Task: estimate the r²SCAN result for ErMnGa in Pnma (remark: 4f moments left out).
Answer: total magnetic moment per atom 0.00 μ_B/atom

Task: estimate the r²SCAN result for monoclinic copper palladium aluminum oxide (Cu₄PdAl₅O₁₀) in C2/m, No. 12.
Answer: atomic volume 10.0 Å^3/atom